Calculated properties

| Formula | Symmetry | System | Theory | Remark | ¹⁷⁷Hf isotropic hyperfine parameter a_iso [MHz] | ¹⁷⁷Hf anisotropic hyperfine parameter b (A∥ = a + 2b) [MHz] |
|---|---|---|---|---|---|---|
| monoclinic hafnium(IV) oxide | P21/c, monoclinic | Al substitutional on Hf next to an Y substitutional on Hf, charge -1, spin 1/2, about C1 symmetry, nucleus: Hf with 7 O at 2.02 to 2.31 Å, 2.14 Å from the atom with the most spin | PBEsol on HSE06 geometries | this charge is never the stable one; the isotropic part lacks core polarization | -15.2 | 0.94 |